When Bi substituting for Ti (site 2 of 3) in Ti10Ga6N in P-31m (1 in 20) is calculated with BEEF-vdW (remark: doubtful: it includes the strain energy of another functional's geometry), the energy of substitution is 2.11 eV.